When trigonal SrTh$_2$I$_6$ (space group No. 164) is calculated with HSE06, the theoretical energy band gap is 0.63 eV.
We ran HSE06 on monoclinic Cu$_2$Ti$_2$O$_5$ (space group No. 12) and found that its formation energy from the elements is -2.28 eV/atom.